Q: What does harmonic transition-state theory on optB88-vdW//rev-vdW-DF2 give for the reaction MoH2Cp2* → MoH2(cyclo[CCHCHCHCH])(Cp)* + H* on Mo(110) precovered with 6.8 O per nm² (surface cell area 1.75 nm²) (remark: the same calculation in rev-vdW-DF2 missed its lab check on clean surfaces' barriers; may be too fast, as any rise to the separated fragments isn't counted)?
A: The log10 γ (reaction probability per gas-phase collision with the surface, no blocking by the layer, 300 °C) is 0.0.

Q: What does harmonic transition-state theory on optB88-vdW//rev-vdW-DF2 give for the step Ru(chd)(CO)₃* → Ru(cyclo[CH₂CHCHCHCHCH])(CO)₃* + H* on an Ru(10-15) slab carrying 5.9 preadsorbed CO per nm² (1.69 nm² cell, chd: 1,3-cyclohexadiene) (remark: the same calculation in rev-vdW-DF2 missed its lab check on clean surfaces' barriers; the barrier may be far too high, as the path may not begin at the reactant's lowest pose; any barrier to entering the layer is left out)?
A: The log10 γ (reaction probability per gas-phase collision with the surface, no blocking by the layer, 300 °C) is 0.0.